First-principles data

## Ga1 In2 Zn1 [P4/mmm]
r2SCAN results
colour CIELAB (L*): 97
colour CIELAB (a*): 0.00
colour CIELAB (b*): 0.00
colour CIELAB (C*): 0.00

## B2 Fe5 Nb2 Si1 [P4/mbm]
r2SCAN results
states at the Fermi level per eV per atom of its element (Nb 4d): 0.27
states at the Fermi level per eV per atom of its element (Fe 3d): 0.42
states at the Fermi level per eV per atom of its element (Si 3p): 0.045
states at the Fermi level per eV per atom of its element (B 2p): 0.059

## MgAg2Zn4 [Cm]
r2SCAN results
states at the Fermi level: 0.23 per eV per atom

## NiPTe [Pmn21]
r2SCAN results
permittivity at 633 nm (ε1): 3.8
permittivity at 633 nm (ε2): 26